DFT results

HSE predicts that ordered AlSi0.5Ge0.5P (No. 8) has an AlSiP–AlGeP mixing energy (R3m endmembers as reference) of 16.98 meV atom⁻¹.